Calculated properties

Crystal	Symmetry	Functional	Volume per atom [Å3/atom]
tetragonal GdCo$_9$As$_2$	I4$_1$/amd	PBE+U	12.7